{"compound": "GaPtS", "space_group": "P21", "method": "r2SCAN meta-GGA", "single-crystal elastic constant C44 [GPa]": 55.8, "single-crystal elastic constant C55 [GPa]": 64.7, "single-crystal elastic constant C66 [GPa]": 63.3, "single-crystal elastic constant C15 [GPa]": 11.8, "single-crystal elastic constant C25 [GPa]": -17.3, "single-crystal elastic constant C35 [GPa]": -12.9}
{"compound": "Rb2LiLaB2O6", "space_group": "P21/c", "method": "r2SCAN meta-GGA", "B 2p electron count per atom (filled states)": 1.1, "DOS-weighted average of E − E_VBM over occupied B 2p states [eV]": -3.75, "O 2p electron count per atom (filled states)": 5.0, "DOS-weighted average of E − E_VBM over occupied O 2p states [eV]": -2.15}
{"compound": "Ti4MnS8", "space_group": "C2/m", "method": "r2SCAN meta-GGA", "bulk resistivity times mean free path along the axis where the product is largest [×10⁻¹⁶ Ω m²]": 135, "current spin polarization [%]": -7}
{"compound": "AuPd2F8", "space_group": "C2/m", "method": "r2SCAN shifted to the HSE06 gap", "RI (long-wavelength limit)": 2.52, "electronic contribution to the dielectric constant": 6.33, "optical constant n at 589 nm": 4.35, "static electronic birefringence": 0.354, "Δn(589 nm)": 3.024, "direct absorption onset at α = 1 μm⁻¹ [eV]": 2.12}
{"compound": "CaMn4S8", "space_group": "R-3m", "method": "r2SCAN meta-GGA", "Mn 3d electron count per atom (filled states)": 5.2, "manganese 3d band centre (filled states only, Fermi level at zero) [eV]": -3.87, "S 3p electron count per atom (filled states)": 4.8, "sulfur 3p band centre (filled states only, Fermi level at zero) [eV]": -3.62}
{"compound": "InHo3S6", "space_group": "Pnnm", "method": "r2SCAN meta-GGA", "nearest-neighbour bond length d(In–S) [angstrom]": 2.45, "nearest-neighbour bond length d(Ho–S) [angstrom]": 2.71}
{"compound": "ZnVTi2", "space_group": "P4/mmm", "method": "r2SCAN meta-GGA", "mean imaginary dielectric constant ε₂ due to interband transitions at wavelengths of 800 to 2500 nm": 34}
{"compound": "Ag2LiBr3", "space_group": "Cc", "method": "r2SCAN+rVV10", "volume per atom [Å³/atom]": 27.6}
{"compound": "PtK6As2", "space_group": "R-3m", "method": "r2SCAN+rVV10", "Fermi-level density of states [per eV per atom]": 0.037}
{"compound": "SnPd3Sr", "space_group": "Imma", "method": "r2SCAN meta-GGA", "Sr 4d PDOS at EF (states/eV/Sr atom)": 0.21, "Pd 4d PDOS at EF (states/eV/Pd atom)": 0.26, "Sn 5s PDOS at EF (states/eV/Sn atom)": 0.037, "Sn 5p PDOS at EF (states/eV/Sn atom)": 0.73}
{"compound": "V3Te2Se2", "space_group": "C2/m", "method": "r2SCAN meta-GGA", "bulk modulus K [GPa]": 59}
{"compound": "HfCsCl14", "space_group": "P1", "method": "r2SCAN+rVV10 shifted to the HSE06 gap", "real part of the refractive index at 589 nm with the electric field 25° off the b axis": 1.65, "n(589 nm) at 38° from c": 2.04, "n (λ = 589 nm, E at 17° to a)": 3.08}
{"compound": "Na2Pd3Si", "space_group": "R-3m", "method": "r2SCAN meta-GGA", "mean imaginary dielectric constant ε₂ due to interband transitions at wavelengths of 800 to 2500 nm": 16}
{"compound": "ScNaRb2Sb2", "space_group": "Ibam", "method": "r2SCAN+rVV10", "band gap pressure coefficient [meV/GPa]": 13.6, "calculated volumetric deformation potential of the energy gap [eV]": -0.29, "calculated V(∂Eg^dir/∂V) [eV]": -0.11, "bulk modulus −V(∂P/∂V) [GPa]": 21.6}
{"compound": "FrHg3F9", "space_group": "P6/mmm", "method": "r2SCAN meta-GGA", "volume per atom [Å³/atom]": 19.4}
{"compound": "PtCoCrV", "space_group": "Pmmm", "method": "r2SCAN meta-GGA", "single-crystal elastic constant C44 [GPa]": 130, "single-crystal elastic constant C55 [GPa]": 138, "single-crystal elastic constant C66 [GPa]": 93.5}
{"compound": "AuCoFe2N", "space_group": "P4/mmm", "method": "r2SCAN meta-GGA", "EFG Vzz (Fe) [×10²¹ V/m²]": 5.01, "(Vxx − Vyy)/Vzz at the Fe site": 0.77, "EFG Vzz (Co) [×10²¹ V/m²]": -1.37, "(Vxx − Vyy)/Vzz at the Co site": 0.00, "Co quadrupolar coupling constant CQ (absolute value) [MHz]": 13.9, "highest-frequency Co NQR line [MHz]": 2.97}
{"compound": "Ag2HfTe3", "space_group": "C2/m", "method": "r2SCAN+rVV10", "nearest-neighbour bond length d(Ag–Te) [angstrom]": 2.75, "nearest-neighbour bond length d(Hf–Te) [angstrom]": 2.78}
{"compound": "Pd7MgSe2", "space_group": "I4/mmm", "method": "r2SCAN meta-GGA", "interband ε2 at 3 eV": 11, "interband ε2 at 5 eV": 4.8}
{"compound": "Tl2PbCeS4", "space_group": "P2/m", "method": "r2SCAN+rVV10", "electron DOS effective mass [m_e]": 15, "Nc at 300 K [per cm³]": 1.4e+21, "splitting between the lowest and second-lowest conduction bands [eV]": 0.00, "valence-band hole effective mass [m_e]": 0.52, "density of states effective mass of holes [m_e]": 1.1, "effective density of states in the valence band at 300 K [per cm³]": 2.8e+19}
{"compound": "Mg2PdSn2", "space_group": "C2/m", "method": "r2SCAN meta-GGA", "formation enthalpy [eV/atom]": -0.38}
{"compound": "NpCl3F", "space_group": "C2/m", "method": "r2SCAN+rVV10", "electron effective mass along the b axis [m_e]": 3.3, "electron effective mass along a direction 18° from [100] [m_e]": 7.2, "effective electron mass at 18° to the ab-plane normal [m_e]": 16}
{"compound": "InScBr4", "space_group": "C2/m", "method": "r2SCAN+rVV10", "electron effective mass along the b axis [m_e]": 0.55, "electron effective mass along a [m_e]": 2.5}
{"compound": "Tl3LiSb2S6", "space_group": "C2/m", "method": "r2SCAN meta-GGA", "nearest-neighbour bond length d(Sb–S) [angstrom]": 2.61, "nearest-neighbour bond length d(Li–S) [angstrom]": 2.62, "nearest-neighbour bond length d(Tl–S) [angstrom]": 3.09}